First-principles data

Crystal; Space group; Case; Theory; Remark; Conduction band minimum below the vacuum level [eV]
CsNdTe2; R-3m; (0001) surface, ending in half a plane of Cs over Te, from the bulk band edges; HSE06; 4f levels left out; 0.19
CdC₁₂N₂H₁₀Br₂(011̄) surface; P1̄; H termination above Br, from the bulk band edges; r2SCAN+rVV10; -; 3.46
HoHSe(112̄2) surface; P6̄m2; HoHSe termination above HoHSe, from the bulk band edges; HSE06; 4f levels left out; 2.24
NdP₅(010) surface; P2₁/m; a half-occupied layer of NdP termination above P, from the bulk band edges; HSE06; 4f levels left out; 4.23